{"formula": "3C-silicon carbide", "sg": "F-43m, #216", "case": "B_C–Al_Si, 3C polytype, charge -1, spin 1/2, about C3v symmetry, nucleus: Si with 3 C at 1.89 to 1.91 Å and 1 B at 1.91 Å, 1.91 Å from the atom with the most spin, mean of 3 alike", "xc": "r2SCAN on HSE06 geometries", "remark": "the isotropic part lacks core polarization", "isotropic part of the ²⁹Si hyperfine tensor [MHz]": 19.0, "anisotropic ²⁹Si hyperfine constant b (A∥ = a + 2b) [MHz]": -1.57}
{"formula": "β-silicon nitride", "case": "Nb_Si defect, charge -1, spin 1, about Cs symmetry, nucleus: Si with 4 N at 1.67 to 1.73 Å, 3.18 Å from the atom with the most spin", "xc": "r2SCAN on HSE06 geometries", "remark": "the isotropic part lacks core polarization", "isotropic part of the ²⁹Si hyperfine tensor [MHz]": -17.6, "anisotropic ²⁹Si hyperfine constant b (A∥ = a + 2b) [MHz]": -1.16}
{"formula": "diamond cubic silicon", "case": "vanadium in an interstitial position complexed with substitutional Au, charge +2, spin 1, about C2v symmetry, nucleus: Si with 4 Si at 2.34 to 2.35 Å, 4.8 Å from the atom with the most spin, mean of 2 alike", "xc": "PBEsol on HSE06 geometries", "remark": "the isotropic part lacks core polarization", "isotropic part of the ²⁹Si hyperfine tensor [MHz]": -10.9, "anisotropic ²⁹Si hyperfine constant b (A∥ = a + 2b) [MHz]": -1.38}
{"formula": "zinc-blende SiGe", "case": "Cr_Si defect, an ordered alloy, charge 0, spin 1, about Td symmetry, nucleus: Si with 4 Ge at 2.40 Å, 5.53 Å from the atom with the most spin, mean of 6 alike", "xc": "r2SCAN on HSE06 geometries", "remark": "may be spin-contaminated; the isotropic part lacks core polarization", "isotropic part of the ²⁹Si hyperfine tensor [MHz]": -0.29, "anisotropic ²⁹Si hyperfine constant b (A∥ = a + 2b) [MHz]": -0.16}
{"formula": "quartz (silica)", "sg": "P3221, #154", "case": "V_O–S_O, charge -1, spin 1/2, about C1 symmetry, nucleus: Si with 3 O at 1.62 to 1.63 Å and 1 S at 2.07 Å, 3.59 Å from the atom with the most spin", "xc": "hybrid DFT (HSE06)", "remark": "a lower, rearranged state exists; the isotropic part lacks core polarization", "isotropic part of the ²⁹Si hyperfine tensor [MHz]": -22.4, "anisotropic ²⁹Si hyperfine constant b (A∥ = a + 2b) [MHz]": -1.34}
{"formula": "HfSiO4 (hafnium silicate)", "sg": "I41/amd, #141", "case": "F_O–Al_Si, charge -1, spin 1/2, about Cs symmetry, nucleus: Si with 4 O at 1.60 to 1.63 Å, 3.64 Å from the atom with the most spin, mean of 2 alike", "xc": "r2SCAN on HSE06 geometries", "remark": "this charge is never the stable one; the isotropic part lacks core polarization", "isotropic part of the ²⁹Si hyperfine tensor [MHz]": -1.83, "anisotropic ²⁹Si hyperfine constant b (A∥ = a + 2b) [MHz]": -1.10}
{"formula": "Si2N2O (disilicon dinitride oxide)", "sg": "Cmc21, #36", "case": "P_Si–Al_Si, charge +1, spin 1/2, about C1 symmetry, nucleus: Si with 1 O at 1.62 Å and 3 N at 1.70 to 1.76 Å, 1.76 Å from the atom with the most spin", "xc": "r2SCAN on HSE06 geometries", "remark": "the isotropic part lacks core polarization", "isotropic part of the ²⁹Si hyperfine tensor [MHz]": 23.1, "anisotropic ²⁹Si hyperfine constant b (A∥ = a + 2b) [MHz]": 0.18}
{"formula": "zircon-type ZrSiO4", "case": "Al_Si defect, charge 0, spin 1/2, about Cs symmetry, nucleus: Si with 4 O at 1.62 to 1.64 Å, 3.98 Å from the atom with the most spin", "xc": "hybrid DFT (HSE06)", "remark": "a lower, rearranged state exists; the isotropic part lacks core polarization", "isotropic part of the ²⁹Si hyperfine tensor [MHz]": 1.15, "anisotropic ²⁹Si hyperfine constant b (A∥ = a + 2b) [MHz]": -0.21}
{"formula": "alpha-quartz germanium dioxide", "case": "Si_Ge–F_O, charge 0, spin 1/2, about C1 symmetry, nucleus: Si with 1 F at 1.60 Å and 3 O at 1.60 to 1.62 Å, part of the defect, 3.58 Å from the atom with the most spin", "xc": "hybrid DFT (HSE06)", "remark": "this charge is never the stable one; the isotropic part lacks core polarization", "isotropic part of the ²⁹Si hyperfine tensor [MHz]": -3.14, "anisotropic ²⁹Si hyperfine constant b (A∥ = a + 2b) [MHz]": -0.43}
{"formula": "BN", "sg": "F-43m", "case": "Si on B's site next to Si on B's site, charge +1, spin 1/2, about C2v symmetry, nucleus: Si with 4 N at 1.70 to 1.73 Å, part of the defect and with the most spin, mean of 2 alike", "xc": "DD-PBE0 on HSE06 geometries", "remark": "the isotropic part lacks core polarization", "isotropic part of the ²⁹Si hyperfine tensor [MHz]": -61.1, "anisotropic ²⁹Si hyperfine constant b (A∥ = a + 2b) [MHz]": -23.5}
{"formula": "wurtzite aluminum nitride", "sg": "P63mc, #186", "case": "Y_Al–Si_Al, charge 0, spin 1/2, about C1 symmetry, nucleus: Si with 4 N at 1.76 to 1.87 Å, part of the defect and with the most spin", "xc": "r2SCAN on HSE06 geometries", "remark": "the isotropic part lacks core polarization", "isotropic part of the ²⁹Si hyperfine tensor [MHz]": -101, "anisotropic ²⁹Si hyperfine constant b (A∥ = a + 2b) [MHz]": -19.5}
{"formula": "diamond (carbon)", "case": "Si_C–N_C, charge 0, spin 1/2, about Cs symmetry, nucleus: Si with 1 N at 1.65 Å and 3 C at 1.73 to 1.74 Å, part of the defect, 2.7 Å from the atom with the most spin", "xc": "PBEsol on HSE06 geometries", "remark": "the isotropic part lacks core polarization", "isotropic part of the ²⁹Si hyperfine tensor [MHz]": -0.03, "anisotropic ²⁹Si hyperfine constant b (A∥ = a + 2b) [MHz]": -0.59}